Simulation summary

cubic cesium hexachlorogermanate [Fm-3m], (111) facet, 5.7 Å film by PET-MAD-S 1.6 (machine-learned potential) -> surface energy γ 0.10 J m⁻²